DFT results

According to HSE06+D3, InSCl [Pmmn] has a net magnetic moment μ of 0.0 Bohr magnetons per atom.

At the DFT-r2SCAN level, potassium lanthanum bismuth oxide (KLa$_{2}$BiO$_{6}$) [P$\bar{3}$m1] shows a net magnetic moment μ of 0.0 Bohr magnetons per atom.

At the DFT-r2SCAN level, CaIn2P2 [P63/mmc] shows a net magnetic moment μ of 0.0 Bohr magnetons per atom.

According to DFT-r2SCAN, Al(H$_{2}$PO$_{2}$)$_{3}$ [R$\bar{3}$] has a net magnetic moment μ of 0.0 Bohr magnetons per atom.

According to r2SCAN+rVV10, LaPS [P2$_{1}$/m] has a net magnetic moment μ of 0.0 Bohr magnetons per atom.

At the DFT-r2SCAN level, ZrAsSe [P4/nmm] shows a net magnetic moment μ of 0.0 Bohr magnetons per atom.

According to r2SCAN+rVV10, BiMnS$_{2}$Br [C2/m] has a net magnetic moment μ of 0.0 Bohr magnetons per atom.

According to r2SCAN+rVV10, cristobalite SiO$_{2}$ [P4$_{1}$2$_{1}$2] has a net magnetic moment μ of 0.0 Bohr magnetons per atom.